First-principles data

At the rev-vdW-DF2 level, an ordered monolayer of the alkyne C6H10 (R-C≡CH → RCC* + ½ H2, R = butyl) on bare Ir(111) (5.24 molecules per nm², 1 per cell) (remark: not checked against measurements; a thicker slab probably binds a little more strongly) shows a SAM formation energy per molecule vs the unfunctionalized surface and gas-phase precursor (negative if exothermic) of -1.72 eV and a grafting energy per unit area from the vapour onto the ungrafted surface (negative = favourable) of -9.0 eV/nm².
According to rev-vdW-DF2, an ordered monolayer of the alkyne C10H18 (R-C≡CH → RCC* + ½ H2, R = octyl) on (111) face of bare aluminum (4.84 molecules per nm², 1 per cell) (remark: not checked against measurements; a thicker slab binds a little more weakly) has a SAM formation energy per molecule vs the unfunctionalized surface and gas-phase precursor (negative if exothermic) of -1.09 eV and a grafting energy per unit area from the vapour onto the ungrafted surface (negative = favourable) of -5.3 eV/nm².
According to optB88-vdW on rev-vdW-DF2 geometries, an ordered monolayer of the phosphonic acid C18H39O3P (R-PO(OH)2 → RPO3H* + ½ H2, R = octadecyl) on bare Mo2N(001) in its β phase (3.69 molecules per nm², 2 per cell) (remark: not checked against measurements; r2SCAN+rVV10's magnetism here may be an artefact; the uncoated surface has a lower, rebuilt form; protons moved, so the layer isn't quite the equation's product) has a SAM formation energy per molecule vs the unfunctionalized surface and gas-phase precursor (negative if exothermic) of -5.31 eV.
At the rev-vdW-DF2 level, an ordered monolayer of the thiol C7H8S (R-SH → RS* + ½ H2, R = benzyl) on (100) face of bare copper (4.51 molecules per nm², 2 per cell) (remark: not checked against measurements; without the metal adatoms that real thiolates bind) shows a SAM formation energy per molecule vs the unfunctionalized surface and gas-phase precursor (negative if exothermic) of -1.80 eV and a grafting energy per unit area from the vapour onto the ungrafted surface (negative = favourable) of -8.1 eV/nm².